DFT results

r²SCAN gives SrAu6Al3 (P1) an interband part of Im ε(ω) at a photon energy of 3 eV of 9.2 and an interband part of Im ε(ω) at a photon energy of 5 eV of 4.5. r²SCAN gives Mg4RuIrSi2 (P-6m2) an interband part of Im ε(ω) at a photon energy of 3 eV of 9.1 and an interband part of Im ε(ω) at a photon energy of 5 eV of 9.4. r²SCAN gives LaZn4 (Cmcm) an interband part of Im ε(ω) at a photon energy of 0.5 eV of 108, an interband part of Im ε(ω) at a photon energy of 0.75 eV of 66, an interband part of Im ε(ω) at a photon energy of 1 eV of 39, an interband part of Im ε(ω) at a photon energy of 1.25 eV of 28, an interband part of Im ε(ω) at a photon energy of 1.5 eV of 19 and an interband part of Im ε(ω) at a photon energy of 2 eV of 17. r²SCAN predicts that BaMgAuSn2 (I-4m2) has an interband part of Im ε(ω) at a photon energy of 3 eV of 14 and an interband part of Im ε(ω) at a photon energy of 5 eV of 5.8. r²SCAN gives BaCaRu2Si2 (P4mm) an interband part of Im ε(ω) at a photon energy of 3 eV of 7.7 and an interband part of Im ε(ω) at a photon energy of 5 eV of 6.3. r²SCAN gives RhAu2In2Bi2 (C2/m) an interband part of Im ε(ω) at a photon energy of 0.5 eV of 72, an interband part of Im ε(ω) at a photon energy of 0.75 eV of 62, an interband part of Im ε(ω) at a photon energy of 1 eV of 45, an interband part of Im ε(ω) at a photon energy of 1.25 eV of 39, an interband part of Im ε(ω) at a photon energy of 1.5 eV of 33 and an interband part of Im ε(ω) at a photon energy of 2 eV of 25. r²SCAN predicts that Ba2SrGa2 (P-3m1) has an interband part of Im ε(ω) at a photon energy of 0.5 eV of 70, an interband part of Im ε(ω) at a photon energy of 0.75 eV of 28, an interband part of Im ε(ω) at a photon energy of 1 eV of 24, an interband part of Im ε(ω) at a photon energy of 1.25 eV of 26, an interband part of Im ε(ω) at a photon energy of 1.5 eV of 24 and an interband part of Im ε(ω) at a photon energy of 2 eV of 13. r²SCAN predicts that Sr2TaPt7P3 (I-4m2) has an interband part of Im ε(ω) at a photon energy of 0.5 eV of 40, an interband part of Im ε(ω) at a photon energy of 0.75 eV of 28, an interband part of Im ε(ω) at a photon energy of 1 eV of 26, an interband part of Im ε(ω) at a photon energy of 1.25 eV of 20, an interband part of Im ε(ω) at a photon energy of 1.5 eV of 23 and an interband part of Im ε(ω) at a photon energy of 2 eV of 18. r²SCAN predicts that Sr2Cu15Ga2 (R-3m) has an interband part of Im ε(ω) at a photon energy of 3 eV of 7.9 and an interband part of Im ε(ω) at a photon energy of 5 eV of 5.0. r²SCAN gives Ca2MgAu2Al3 (Cm) an interband part of Im ε(ω) at a photon energy of 3 eV of 12 and an interband part of Im ε(ω) at a photon energy of 5 eV of 4.1. r²SCAN gives CeMgTl (P-62m) an interband part of Im ε(ω) at a photon energy of 3 eV of 11 and an interband part of Im ε(ω) at a photon energy of 5 eV of 6.4. r²SCAN predicts that AuSn2 (Pnnm) has an interband part of Im ε(ω) at a photon energy of 3 eV of 15 and an interband part of Im ε(ω) at a photon energy of 5 eV of 3.4. r²SCAN predicts that ZrSi (Pnma) has an interband part of Im ε(ω) at a photon energy of 3 eV of 14 and an interband part of Im ε(ω) at a photon energy of 5 eV of 11. r²SCAN gives Ti4PdPt (P4/mmm) an interband part of Im ε(ω) at a photon energy of 3 eV of 12 and an interband part of Im ε(ω) at a photon energy of 5 eV of 11. r²SCAN gives Mg8AgAu2 (C2/m) an interband part of Im ε(ω) at a photon energy of 3 eV of 4.1 and an interband part of Im ε(ω) at a photon energy of 5 eV of 1.4. r²SCAN gives Ti3PdO (Pm-3m) an interband part of Im ε(ω) at a photon energy of 0.5 eV of 60, an interband part of Im ε(ω) at a photon energy of 0.75 eV of 42, an interband part of Im ε(ω) at a photon energy of 1 eV of 35, an interband part of Im ε(ω) at a photon energy of 1.25 eV of 32, an interband part of Im ε(ω) at a photon energy of 1.5 eV of 31 and an interband part of Im ε(ω) at a photon energy of 2 eV of 20. r²SCAN gives Nb3W2Mo4 (P-3m1) an interband part of Im ε(ω) at a photon energy of 3 eV of 21 and an interband part of Im ε(ω) at a photon energy of 5 eV of 24. r²SCAN gives Ca3Cu9Ga2 (Immm) an interband part of Im ε(ω) at a photon energy of 0.5 eV of 87, an interband part of Im ε(ω) at a photon energy of 0.75 eV of 45, an interband part of Im ε(ω) at a photon energy of 1 eV of 31, an interband part of Im ε(ω) at a photon energy of 1.25 eV of 20, an interband part of Im ε(ω) at a photon energy of 1.5 eV of 14 and an interband part of Im ε(ω) at a photon energy of 2 eV of 9.5. r²SCAN predicts that Ti2RhGa (Cmmm) has an interband part of Im ε(ω) at a photon energy of 0.5 eV of 55, an interband part of Im ε(ω) at a photon energy of 0.75 eV of 37, an interband part of Im ε(ω) at a photon energy of 1 eV of 35, an interband part of Im ε(ω) at a photon energy of 1.25 eV of 31, an interband part of Im ε(ω) at a photon energy of 1.5 eV of 24 and an interband part of Im ε(ω) at a photon energy of 2 eV of 26. r²SCAN predicts that Pt2Te (C2/m) has an interband part of Im ε(ω) at a photon energy of 0.5 eV of 91, an interband part of Im ε(ω) at a photon energy of 0.75 eV of 70, an interband part of Im ε(ω) at a photon energy of 1 eV of 48, an interband part of Im ε(ω) at a photon energy of 1.25 eV of 33, an interband part of Im ε(ω) at a photon energy of 1.5 eV of 28 and an interband part of Im ε(ω) at a photon energy of 2 eV of 21. r²SCAN gives LuRhAl (Pnma) an interband part of Im ε(ω) at a photon energy of 3 eV of 14 and an interband part of Im ε(ω) at a photon energy of 5 eV of 7.0. r²SCAN gives Ag4Zn (I4/mmm) an interband part of Im ε(ω) at a photon energy of 3 eV of 2.3 and an interband part of Im ε(ω) at a photon energy of 5 eV of 3.7. r²SCAN predicts that Hf5Ni2Pt (Ibam) has an interband part of Im ε(ω) at a photon energy of 3 eV of 13 and an interband part of Im ε(ω) at a photon energy of 5 eV of 9.7. r²SCAN predicts that Ta6MoOs (I4/mmm) has an interband part of Im ε(ω) at a photon energy of 0.5 eV of 37, an interband part of Im ε(ω) at a photon energy of 0.75 eV of 22, an interband part of Im ε(ω) at a photon energy of 1 eV of 23, an interband part of Im ε(ω) at a photon energy of 1.25 eV of 27, an interband part of Im ε(ω) at a photon energy of 1.5 eV of 27 and an interband part of Im ε(ω) at a photon energy of 2 eV of 20.